First-principles data

compound	case	functional	remark	reaction energy of filling the O vacancy (negative if favourable) (from ½F2, charge 0 when empty and +1 when filled, Fermi level at the conduction band minimum) [eV]	reaction energy of filling the O vacancy (negative if favourable) (from ½F2, charge +2 when empty and +1 when filled, Fermi level at the conduction band minimum) [eV]
substitutional F at the O site in amorphous InGaZnO₄	fourfold O site in the pristine host, with Ga at 1.91 Å and In at 2.14, 2.26 and 2.33 Å	HSE06 (relaxed in HSE06)	a learned potential made the glass; not checked against measurements; one site in one model	-4.98	-4.85